First-principles data

DD-RSH-CAM predicts that a neutral P vacancy (site 4 of 5) in In5GaP5Sb (Pmm2) (24-atom cell) has a calculated highest occupied to lowest unoccupied eigenvalue gap of 0.000 eV. optPBE-vdW predicts that MoW5S3Te9 (No. 8) (long dopant–dopant distance) has a calculated highest occupied to lowest unoccupied eigenvalue gap of 0.000 eV. HSE06 predicts that an Au_Hg center (site 4 of 4) in Hg7STe6 (No. 119) (substituted fraction x = 1/14) has a calculated highest occupied to lowest unoccupied eigenvalue gap of 0.000 eV. PBEsol predicts that Pd substituting for Ta in Ba2BiTaO6 (R-3) (1 in 4) has a calculated highest occupied to lowest unoccupied eigenvalue gap of 0.000 eV. PBEsol+D3 gives a V_Ga (q = 0) center (site 4 of 4) in ordered GaP0.875As0.125 (No. 146) (32 atoms per supercell) a calculated highest occupied to lowest unoccupied eigenvalue gap of 0.000 eV. LDA gives a Zn_Ga center in ordered In0.75Ga0.25P0.5Sb0.5 (No. 1) (substituted fraction x = 1/4) a calculated highest occupied to lowest unoccupied eigenvalue gap of 0.000 eV. HSE06 predicts that a Ca_Lu center in trigonal lutetium trihydride (substituted fraction x = 1/6) has a calculated highest occupied to lowest unoccupied eigenvalue gap of 0.000 eV. HSE06 predicts that a V_Al (q = 0) center in ordered In0.6Al0.4N (No. 119) (50 atoms per supercell) has a calculated highest occupied to lowest unoccupied eigenvalue gap of 0.653 eV, a net spin magnetisation per cell of 3 μ_B and a largest local spin magnetic moment μ_spin of 0.540 μ_B.